When monoclinic Mn$_6$Fe$_2$Co (P2$_1$/m) is calculated with DFT-r2SCAN, the magnetic moment is 0.00 μ_B/atom.

When rhombohedral Ba$_4$SnRu$_3$O$_{12}$ (R$\bar{3}$m) is calculated with DFT-r2SCAN (remark: the magnetic order is undecided), the magnetic moment is 0.00 μ_B/atom.

When rhombohedral Bi$_8$Te$_3$ (R$\bar{3}$m) is calculated with r2SCAN+rVV10, the magnetic moment is 0.00 μ_B/atom.

When YCu8Ga7O16 (C2/m) is calculated with r2SCANh, the magnetic moment is 0.00 μ_B/atom.

When Co₄NaO₈ (R3̄m) is calculated with DFT-r2SCAN (remark: the magnetic order is undecided), the magnetic moment is 0.00 μ_B/atom.

We ran DFT-r2SCAN on tetragonal bismuth arsenate (I4$_1$/amd) and found that its magnetic moment is 0.00 μ_B/atom.

When triclinic Rb$_4$In$_2$S$_5$ (P$\bar{1}$) is calculated with DFT-r2SCAN, the magnetic moment is 0.00 μ_B/atom.

We ran r2SCAN+U on tetragonal FeCrTeO$_6$ (P4$_2$nm) and found that its magnetic moment is 0.22 μ_B/atom.

When monoclinic TlBSe$_3$ (Cc) is calculated with DFT-r2SCAN, the magnetic moment is 0.00 μ_B/atom.

We ran r2SCAN+rVV10 on tetragonal ZrPd$_6$Bi (P4/mmm) and found that its magnetic moment is 0.00 μ_B/atom.

We ran DFT-r2SCAN on rhombohedral Ti$_8$In$_8$ON$_3$ (R$\bar{3}$m) and found that its magnetic moment is 0.00 μ_B/atom.

When monoclinic Sr$_8$Ca$_{15}$ZnSb$_{16}$ (Cm) is calculated with HSEsol, the magnetic moment is 0.00 μ_B/atom.

When rhombohedral Bi$_2$AsS (R$\bar{3}$m) is calculated with r2SCAN+rVV10, the magnetic moment is 0.00 μ_B/atom.

We ran DFT-r2SCAN on cubic Ti$_3$V$_3$N (Fd$\bar{3}$m) and found that its magnetic moment is 0.00 μ_B/atom.

When tetragonal Mg$_2$CdZnTe$_4$ (I$\bar{4}$2m) is calculated with r2SCAN+rVV10, the magnetic moment is 0.00 μ_B/atom.

We ran r2SCAN+rVV10 on rhombohedral RbPdCd$_3$ (R$\bar{3}$m) and found that its magnetic moment is 0.00 μ_B/atom.